DFT results

RPBE + defect scattering theory predicts that Cl on Ni's site in Ni5Al3 in Cmmm (the 4e Ni site, with the a axis shorter than b) (remark: not checked against measurements) has an orientationally averaged specific residual resistivity (dilute limit) of 43.4 μΩ cm per at.%.
DFT (PBEsol) predicts that O-deficient, Ca-doped monoclinic HfO2 (P21/c), 3.12% of cation sites holding Ca and 1.56% of O sites empty for charge neutrality (zero stress, one Hf31CaO63 special quasirandom structure (SQS)) (remark: not checked against measurements) has a tr(ε_∞)/3 of 4.88.
r2SCAN meta-GGA gives Sn migration by the interstitial mechanism in wurtzite GaN in P63mc (path: the lowest for long-range travel within one plane, charge +2) (remark: a rival form or path lies close; not checked against measurements) an E_m(ΔV/V_0 = -1.5%, hydrostatic strain) of 1.269 eV, an E_m(ΔV/V_0 = +1.5%, hydrostatic strain) of 1.282 eV, a migration energy at -2% biaxial strain in the (001) plane of 1.563 eV, a migration energy at +2% biaxial strain in the (001) plane of 1.101 eV, an activation energy for migration in the most favorable orientation, uniaxially stressed along [100] to -1% strain of 1.294 eV and an activation energy for migration in the most favorable orientation, uniaxially stressed along [100] to +1% strain of 1.215 eV.
rev-vdW-DF2//r2SCAN+rVV10 predicts that the CO2 adsorption complex on Si0.5Ge0.5(100)-(2x1) at an chlorine coverage of one atom per dimer atom (molecular adsorption, coverage 0.82 nm⁻²) (remark: not checked against measurements; one random arrangement of the alloy) has an adsorption energy, defined as E(adsorbate/surface) − E(surface) − E(free adsorbate) of -0.12 eV.